{"formula": "hydroxylated monoclinic HfO2(-111), with 2.3 terminal OH and 2.3 bridging OH per nm²", "case": "Hf atom (in C2H7HfNO; bonded to O and N, and to 3 O of the surface) of the adsorbed product of the step (O)2Hf(NMe2)2* + H2O → (O)2Hf(NMe2)(OH)* + HNMe2 (earlier: Hf(NMe2)4 binds at O-H and loses NMe2 as HNMe2, then the grafted group loses NMe2 as HNMe2 to another O-H), coverage 0.76 per nm²", "xc": "r²SCAN ΔSCF on r²SCAN+rVV10 geometries", "remark": "its lab check passed, but had no case like this; its calibration, in a metal, may not carry over; the product may have lower forms; less sure for a transition metal in a compound", "E_B(Hf 4f7/2) (adsorbate-free surface E_vac = 0, calibrated to one experimental line) [eV]": 20.95}